SevenNet-l3i5+D3(BJ) (machine-learned potential) run on Ba3Mg2Cu2Sb4 in P-3m1 finished: lowest optical phonon frequency at Γ (imaginary shown as negative) = 34.10 cm^-1
HSE06 run on Ge2 La1 Ru2 Sr1 in P4mm finished: lowest optical phonon frequency at Γ (imaginary shown as negative) = 97.50 cm^-1
r²SCAN run on Co1 Sb1 Sr1 in P63/mmc (remark: doubtful: the run may have ended in a false, metastable or unconverged electronic or spin state) finished: lowest optical phonon frequency at Γ (imaginary shown as negative) = 61.08 cm^-1
MACE-MPA-0 (machine-learned potential) run on Co1 Mo2 Ru1 in P4/mmm finished: lowest optical phonon frequency at Γ (imaginary shown as negative) = 108.4 cm^-1
r2SCAN+rVV10 run on PSb2Te4 in R-3m finished: lowest optical phonon frequency at Γ (imaginary shown as negative) = 33.65 cm^-1
PBEsol run on polar orthorhombic zirconia finished: lowest optical phonon frequency at Γ (imaginary shown as negative) = 124.4 cm^-1, average high-frequency dielectric constant = 5.524, direction-averaged n(0) = 2.350 [measured: ZrO2 (phase not stated): electronic permittivity 4.84, refractive index 2.2 (mean index)]
MACE-MPA-0 (machine-learned potential) run on Ta7Ni in I4/mmm finished: lowest optical phonon frequency at Γ (imaginary shown as negative) = 77.37 cm^-1
PBEsol run on Ca1 Ir2 Sn7 in I4/mmm finished: lowest optical phonon frequency at Γ (imaginary shown as negative) = 44.70 cm^-1
PET-MAD-S 1.6 (machine-learned potential) run on gamma-zirconium monohydride finished: lowest optical phonon frequency at Γ (imaginary shown as negative) = 156.2 cm^-1
PBEsol run on Bi1 Ca1 Cu1 in F-43m finished: lowest optical phonon frequency at Γ (imaginary shown as negative) = 128.2 cm^-1
PBEsol run on C1 F1 Sr1 in C2/m finished: lowest optical phonon frequency at Γ (imaginary shown as negative) = 78.23 cm^-1
MACE-MPA-0 (machine-learned potential) run on Ge2 Pb1 Sn1 in Pmc21 finished: lowest optical phonon frequency at Γ (imaginary shown as negative) = 29.66 cm^-1